Calculated properties

C12H15ClO3 (P2_1) / r²SCAN+rVV10 / C 2p PDOS per atom integrated over occupied states: 2.8 / mean energy of the filled carbon 2p states measured from the valence band edge: -4.33 eV / H 1s PDOS per atom integrated over occupied states: 0.7 / mean energy of the filled hydrogen 1s states measured from the valence band edge: -4.75 eV / O 2p PDOS per atom integrated over occupied states: 4.6 / mean energy of the filled oxygen 2p states measured from the valence band edge: -3.66 eV
La4IrSe2S (P2/m) / r²SCAN+rVV10 / La 5d PDOS per atom integrated over occupied states: 2.0 / occupied La 5d band center relative to the Fermi level: -2.95 eV / La 4f PDOS per atom integrated over occupied states: 0.2 / occupied La 4f band center relative to the Fermi level: -2.52 eV / Ir 5d PDOS per atom integrated over occupied states: 8.0 / occupied Ir 5d band center relative to the Fermi level: -2.58 eV
Ce7TcBr12 (R-3) / r²SCAN+U / Br 4p PDOS per atom integrated over occupied states: 5.4 / occupied Br 4p band center relative to the Fermi level: -5.36 eV
NbNi3Si2 (C2/m) / r2SCAN / Nb 4d PDOS per atom integrated over occupied states: 4.4 / occupied Nb 4d band center relative to the Fermi level: -2.69 eV / Ni 3d PDOS per atom integrated over occupied states: 8.9 / occupied Ni 3d band center relative to the Fermi level: -2.57 eV / Si 3p PDOS per atom integrated over occupied states: 3.0 / occupied Si 3p band center relative to the Fermi level: -4.46 eV
K2U2VSe6 (C2/m) / r²SCAN+rVV10 / K 3p PDOS per atom integrated over occupied states: 6.0 / mean energy of the filled potassium 3p states measured from the valence band edge: -14.54 eV / U 6d PDOS per atom integrated over occupied states: 2.4 / U 5f PDOS per atom integrated over occupied states: 2.9 / mean energy of the filled uranium 5f states measured from the valence band edge: -0.97 eV / V 3d PDOS per atom integrated over occupied states: 3.7
RuMo2Te4 (P1) / r²SCAN+rVV10 / Te 5p PDOS per atom integrated over occupied states: 4.1 / mean energy of the filled tellurium 5p states measured from the valence band edge: -3.23 eV
KSmSe2 (R-3m) / r²SCAN+rVV10 / K 3p PDOS per atom integrated over occupied states: 6.0 / mean energy of the filled potassium 3p states measured from the valence band edge: -13.05 eV / Sm 5d PDOS per atom integrated over occupied states: 1.8 / Se 4p PDOS per atom integrated over occupied states: 4.9 / mean energy of the filled selenium 4p states measured from the valence band edge: -1.45 eV
Ca5Sn3S11 (P-1) / r²SCAN+rVV10 / Sn 5s PDOS per atom integrated over occupied states: 1.2 / mean energy of the filled tin 5s states measured from the valence band edge: -8.16 eV / Sn 5p PDOS per atom integrated over occupied states: 2.0 / S 3p PDOS per atom integrated over occupied states: 5.0 / mean energy of the filled sulfur 3p states measured from the valence band edge: -1.73 eV